Calculated properties

Calculations on a (001) slab of SnGeO$_4$ (space group Pmmm) (9.8 Å film) with HSE06 hybrid DFT yield a theoretical minimum vertical band gap of 2.666 eV.
Calculations on the (11-20) surface of HgZn4STe4 (space group R3m) (4.3 Å film) with HSE06 hybrid DFT yield a theoretical minimum vertical band gap of 2.978 eV.
With SCAN, we obtain for Ba$_2$NH (space group P$\bar{3}$m1) a theoretical minimum vertical band gap of 1.797 eV.
With HSE06 hybrid DFT, we obtain for a (110) slab of BiAgSr$_2$ (space group Fm$\bar{3}$m) (5.6 Å film) a theoretical minimum vertical band gap of 0.680 eV.
With HSE06 hybrid DFT, we obtain for the (10-10) surface of Tl3OAt (space group P63/mmc) (12.4 Å film) a theoretical minimum vertical band gap of 2.235 eV.
Calculations on a (100) slab of Ga$_5$As$_2$Sb$_3$ (space group I$\bar{4}$m2) (4.2 Å film) with HSE06 hybrid DFT yield a theoretical minimum vertical band gap of 1.336 eV.
Calculations on Pt$_3$Ti$_3$Ge$_2$Si (space group Imm2) with DFT (PBEsol) yield a theoretical minimum vertical band gap of 1.069 eV.
Calculations on the (100) surface of MgNb2S4 (space group Pnnm) (5.7 Å film) with r2SCAN meta-GGA yield a theoretical minimum vertical band gap of 0.523 eV.